First-principles data

## filled skutterudite CeFe4P12
PBE results
formation energy: -0.69 eV/atom

## Tl3VS4 (I-43m)
HSE06+D3 results
formation energy: -0.62 eV/atom